Simulation summary

compound	system	theory	shortest distance from the molecule's H to the surface's Ti [Å]	Q<sub>Bader</sub>(adsorbate) [e]
clean TiN(100)	H2 adsorbed, in-plane cell area 1.16 nm²	r2SCAN+rVV10	2.24	-0.02